Crystal  System  Functional  Result
CH<sub>3</sub>C(CH<sub>2</sub>)C(CH<sub>3</sub>)CH<sub>2</sub>O* + O* → CH<sub>3</sub>C(CH<sub>2</sub>)C(CH<sub>3</sub>)CHO* + OH* step on the (10-15) surface of Ru  -  rev-vdW-DF2  r(C···H) of the scissile bond in the transition structure 1.35 Å; length of the forming H-O bond in the transition state 1.24 Å; TS imaginary mode frequency with a frozen slab (absolute value) 1230 cm-1; q<sub>Bader</sub>(ads) at the TS -1.21 e; ZPE correction to the forward barrier -0.15 eV
[Ni(CH<sub>3</sub>O<sub>3</sub>S)(H<sub>2</sub>O)<sub>5</sub>]⁺ in aqueous solution  octahedral, triplet, ligand bound by 1 sulfuryl O; ligand, in any protonation state: methanesulfonate  B3LYP-D4/C-PCM with no outer waters  internuclear distance between the most positively charged H and the O bonded to it 0.971 Å; ZPE 463.6 kJ mol⁻¹; CN(Ni) 6